Simulation summary

the (110) tetragonal Ti4NbRu5 surface (P4/mmm) (4.3 Å film) was studied in MACE-MPA-0 (machine-learned potential), where its surface energy σ equals 2.18 J/m^2.